Simulation summary

splitting of CH2NH2* into co-products CH2* and NH2* on the (111) face of copper | harmonic transition-state theory on optB88-vdW//rev-vdW-DF2 (remark: the same calculation in rev-vdW-DF2 missed its lab check on barriers) | log10 of the forward rate coefficient in s⁻¹ at 200 °C: -1.1 | log10 of the forward rate coefficient in s⁻¹ at 300 °C: 1.4 | log10 of the forward rate coefficient in s⁻¹ at 400 °C: 3.1 | log10 kb (s⁻¹ per site, unit coverages) at 300 °C: 5.3